When α-LiAlO2 (No. 166) is calculated with r2SCAN+rVV10, the magnetic moment per atom is 0.00 μB/atom.